Crystal  Symmetry  Theory  Result
Cs2LiIrBr6  P-3m1  r2SCAN+rVV10  mean Cs Bader volume 37.3 Å³; mean Li Bader volume 3.6 Å³; mean Ir Bader volume 16.4 Å³; mean Br Bader volume 34.6 Å³
BiI3 (bismuth triiodide)  P-31m  r2SCAN+rVV10  mean Bi Bader volume 24.3 Å³; mean I Bader volume 48.9 Å³
Hf3Co2Ir  Cmmm  DFT (r2SCAN)  mean Hf Bader volume 13.5 Å³; mean Co Bader volume 17.3 Å³; mean Ir Bader volume 23.9 Å³
C11H16N3O8P  P-1  r2SCAN+rVV10  mean C Bader volume 10.0 Å³; mean H Bader volume 5.7 Å³; mean P Bader volume 6.2 Å³; mean O Bader volume 16.0 Å³; mean N Bader volume 7.0 Å³
Sc2AgSn  P4/mmm  DFT (r2SCAN)  mean Sc Bader volume 13.0 Å³; mean Ag Bader volume 26.9 Å³; mean Sn Bader volume 32.1 Å³
Y12Cu6Sn  Im-3  DFT (r2SCAN)  mean Y Bader volume 21.0 Å³; mean Cu Bader volume 28.1 Å³; mean Sn Bader volume 49.9 Å³
Sc2H  Pna21  DFT (r2SCAN)  mean Sc Bader volume 18.4 Å³; mean H Bader volume 9.7 Å³
NaAcOSe  P4/nmm  DFT (r2SCAN)  mean Na Bader volume 9.7 Å³; mean Ac Bader volume 24.2 Å³; mean O Bader volume 14.7 Å³; mean Se Bader volume 42.7 Å³